Calculated properties

When a near-interface Si dangling bond backed by three O, SiO₂ on Si₀.₅Ge₀.₅(001) strained to Si (3.6 Å into the amorphous SiO2 from interface 2, total charge 0, reaction: Si• + NH3 → Si-NH2 + H) is calculated with r2SCAN+rVV10 (remark: one path at one site in one model; the bonds that change differ from those named; an end point may not be fully relaxed; more than one step, with one saddle converged; not checked against measurements), the ETS relative to neutral DB + NH₃(g) is -0.32 eV.
We ran r2SCAN on r2SCAN+rVV10 geometries on an N atom (bonded to 2 C and Hf; one of 3 alike) of intact adsorbed Hf(NEtMe)4 on SiO₂(101) (α-cristobalite, 4.9 F nm⁻²) (θ = 0.61 nm⁻²) and found that its initial-state Bader charge of N (no core hole) is -1.29 e, its Bader charge of N with the core hole (hole charge included) is -1.19 e, its extra electrons in the adsorbate's Bader volumes with the core hole relative to the ground state (overestimate of charge transfer) is 0.07 and its full span of initial-state N 1s XPS shifts within the set of like atoms (highest − lowest) is 0.22 eV.
When CaTiO₃ in the perovskite structure with 1 Bi and 1 Sc substituting for Ca and Ti, respectively, per 8 f.u. (one special quasirandom structure, stress-free, space group P1, pseudo-cubic axes ordered a ≤ b ≤ c) is calculated with r2SCAN+rVV10 (remark: not checked against measurements; the perovskite cell's tilts and polarity may come from its cation order), the mean angle subtended at a shared anion by adjacent octahedral cations is 153.0 ° and the largest cell-angle deviation Δθ_max from 90° is 1.2 °.
When polar orthorhombic (Pca21) HfO2 with La on 6.25% of the cation sites and compensating vacancies on 1.56% of the O sites ((001) film at -1% biaxial strain, one quasi-random Hf30La2O63 cell, uniform polarization reversal with the polar and spacer layers swapping roles) is calculated with r2SCAN (remark: the same calculation in r2SCAN+rVV10 missed its lab check; real films switch at far lower fields), the intrinsic coercive field for forward switching, from the steepest slope of the energy path is 14.5 MV/cm and the Ec,int from the path's maximum slope, backward direction is 7.9 MV/cm.
We ran DD-PBE0 on HSE06 geometries on the Y-vacancy pair (Y_Hf–V_O) in ZrHfO₄ in Pc (polar orthorhombic phase, Hf and Zr in alternate (001) planes, charge 0, spin 1/2, on the O site with 2 Hf and 1 Zr at a mean 2.11 Å, about C1 symmetry, nucleus: Zr with 6 O at 2.03 to 2.22 Å, with the most spin) (remark: the isotropic part is numerically unsure by about 3 MHz; the isotropic part lacks core polarization) and found that its isotropic hyperfine parameter a for zirconium-91 is -81.0 MHz.
We ran PBEsol ΔSCF on r2SCAN+rVV10 geometries on a surface Al atom (bonded to 9 Al, and to Al of the adsorbate; level with the adsorbate-free surface's top heavy atom; one of 3 alike) beside the adsorbed product of the step AlMe2* → AlMe* + Me* (earlier: AlMe3 monomer dissociates at its bond to Me) on bare Al(111) (coverage 0.91 per nm²) (remark: its lab check passed, but had no case like this; the product may have lower forms) and found that its Al 2p3/2 binding energy (referenced to the Fermi level, calibrated to one measured line) is 72.50 eV and its EB(Al 2p3/2) − EB(substrate Al 2p3/2) is -0.14 eV.
We ran r2SCAN ΔSCF on HSE06 geometries on an O atom (bonded to 2 Si at 1.59 to 1.66 Å with an angle of 132°; 3.4 Å from the defect's centre; 1.3 Å into the amorphous SiO2 from the interface) at a Ge dangling bond (backed by three Si) (charge -1; 0.4 Å into the Si0.75Ge0.25 from the interface) in a stack of SiO₂ on fully relaxed (001) Si₀.₇₅Ge₀.₂₅ (remark: atoms' shifts narrowly missed their lab check; one small model of the interface; the alloy is an ordered stand-in) and found that its O 1s chemical shift from the average binding energy in the bulk-like region of the amorphous SiO₂ in the absence of the defect is -1.64 eV.
When a Zn atom (bonded to 4 O; 3.55 Å from the defect) at an O vacancy (charge +2; the missing O was bonded to 4 Zn; nearest metals Zn at 1.8 Å, Zn at 2.1 Å, Zn at 2.4 Å, Zn at 2.5 Å and Ga at 3.0 Å) in amorphous Ga-Zn oxide (Ga:Zn = 1:1) is calculated with HSE06 on r2SCAN geometries (remark: such values missed their lab check; a learned potential made the glass), the zinc-67 quadrupolar coupling C_Q is 22.0 MHz.
We ran r2SCAN+rVV10 on an unsupported (-111) nanosheet comprising 6 cationic layers of m-ZrO₂ (P21/c) (bare, doped with 1 Ta for Zr and 1 N for O per 44 Å² cell, dopants in the middle layers) (remark: not checked against measurements) and found that its ECN_av(Ta) is 6.2, its average Ta bond length is 2.053 Å, its mean Bader charge qB of tantalum is 2.88 e, its mean number of cations bound to N is 4, its average N bond length is 2.170 Å and its mean Bader charge qB of nitrogen is -1.63 e.
When Ir on Si's site in beta-Si3N4 in P63/m (charge +1, no free-carrier scattering, averaged over directions) is calculated with HSE06 (partly with r2SCAN force constants) + T-matrix and Boltzmann transport (remark: the same calculation in r2SCAN missed its lab check on dopants that give free carriers; the defect's scattering is probably a little low; rough, as it's largely extrapolated to long waves; this method makes the pure crystal's conductivity far too high), the lattice part of the thermal conductivity at 300 K with 1 × 10²¹ defects per cm³ is 14.8 W m-1 K-1.
We ran RPBE//rev-vdW-DF2 on the reaction NH3* → NH2* + H* on Ru(0001) precovered with 3.1 Me-amd per nm² (1.59 nm² cell, Me-amd: N,N'-dimethylacetamidinate) (remark: not checked against measurements) and found that its ΔrE for separately adsorbed species is -0.53 eV.
When an unsupported (-111) nanosheet comprising 6 cationic layers of m-HfO₂ (P21/c) (2 H₂O adsorbed per face, 2 La for Hf and 1 O vacancy per 44 Å² cell, dopants in the second cation layer) is calculated with r2SCAN on r2SCAN+rVV10 geometries (remark: not checked against measurements; sensitive to the arrangement of H), the Δ(E_vac,near − E_vac,far) on doping (faces near to and far from the dopants) is -0.34 eV.